DFT results

compound & theory & distance between the Hf and F atoms of the reacting bond in the first reactant [angstrom] & Hf-F Mayer BO (reacting bond, reactant 1) & Hirshfeld charge q_Hf in reactant 1 [e] & internuclear distance of the reacting H–N bond in the second reactant [angstrom] & Mayer bond order of the second reactant's reacting hydrogen–nitrogen bond \\
\hline
gas-phase protolytic ligand exchange between HfF4 and (CH3)3CNH2 forming Hf((CH3)3CNH)F3 and HF & ωB97X-D3(BJ) & 1.90 & 0.98 & 1.07 & 1.02 & 0.99 \\